Calculated properties

When BaGe₅ (Imma) is calculated with DFT (r2SCAN), the E_f is -0.2 eV atom⁻¹.